Compound; Symmetry; Case; Method; Remark; Result
ZrV2SiC4; P3m1; -; r²SCAN; -; density of states N(E) averaged over approximately EF ± 0.2 eV 0.650 states/eV per atom
Rb2Ga2As2O; C2/m; -; LAK; -; electron effective mass 0.30 m_0
C3H12AlN; R3m; (11-20) in-plane biaxial strain of +2.4%; LDA; doubtful; reciprocal of the direction-averaged inverse hole effective mass 3.317 m_0
stannite Cu2CdGeTe4; -; -; PBEsol; -; V/N 28.1 Å3/atom
Mg2Cd3ZnS6; P2/m; -; PET-OMAD-S (machine-learned potential); -; V/N 18.5 Å3/atom
C20H8O2; P21/c; -; HSE06+D3; doubtful; electron effective mass 4.26 m_0
PbMn2Cl6; P-31m; -; PBEsol; -; bulk modulus K 39 GPa
MgZnGeSiAs4; I-4; -1.2% strain applied along the [110] axis; PBEsol; -; "E_strain 0.906 meV/atom; uniaxial stress (tension positive) -1.030 GPa"
Co5O8; F-43m; -; r²SCAN+rVV10; -; net magnetization 0.38 Bohr magnetons per atom
C16H14IN3S2; P1; -; HSE06+D3(BJ); -; electron effective mass 3.37 m_0
ZrNbO4; R-3m; +1% strain applied along the [0001] axis; PBEsol; -; calculated bandgap energy 0.00 eV
Sn4Ge3Si3; Imm2; (001) in-plane biaxial strain of -3%; LDA; -; V/N 24.3 Å3/atom
Ru2CoNiSi4; Cmmm; +1.5% biaxial strain in the (010) plane; SevenNet-0 (machine-learned potential); -; V/N 12.1 Å3/atom
VMoCo8; P4/m; -; SevenNet-0 (machine-learned potential); -; V/N 11.2 Å3/atom
CrGeAl2; I4/mmm; -; MS-B86bl; -; net magnetization 0.00 Bohr magnetons per atom
K2Cd2STeSe; Cm; -; TASK; -; calculated bandgap energy 2.86 eV
SnSiP2; I-42d; -; HSE06; -; density of states N(E) averaged over approximately EF ± 0.2 eV 0.058 states/eV per atom
Hf5PbSe8; C2/m; +2% (100) biaxial strain, out-of-plane dimension fixed; rVV10; -; calculated bandgap energy 0.00 eV
Ti6Nb3FeCo2; Cmmm; -; PET-OMat-S (machine-learned potential); -; E_f -0.17 eV atom⁻¹
KBaMo6S6; P-6; -; PET-OMAD-S (machine-learned potential); -; "G_Hill 24.30 GPa; isotropic Young's modulus in the Voigt–Reuss–Hill (VRH) scheme 62.10 GPa; elastic stiffness constant C11 55.61 GPa; elastic stiffness constant C12 27.09 GPa; elastic stiffness constant C13 16.06 GPa; elastic stiffness constant C33 258.5 GPa"
In2AlGaS4; C2; pressurized to 2 GPa; r²SCAN; -; V/N 22.8 Å3/atom
Pd2AuIn; P4/mmm; -; PBEsol; -; V/N 16.2 Å3/atom
AgBC4PN3; R3m; +1.2% strain applied along the [11-20] axis; PBE0-1/3; -; calculated lowest direct bandgap 6.583 eV
YAgSe2; P-421m; -; TASK; -; electron effective mass 0.41 m_0